Simulation summary

Formula & Case & Functional & Remark & Quadrupole coupling C_Q of ⁷¹Ga [MHz] & Field-gradient asymmetry η \\
\hline
amorphous InGaZnO4 (cooled at 270 K/ps) & Ga atom (bonded to 5 O; 2.81 Å from the defect) at interstitial H (charge +1; as a hydroxyl; nearest metals In at 2.6 Å, In at 2.7 Å, In at 2.8 Å, Ga at 2.8 Å and Zn at 2.9 Å) & r2SCAN meta-GGA & such values missed their lab check; a learned potential made the glass; includes a lasting rearrangement of the glass & -26.4 & 0.34 \\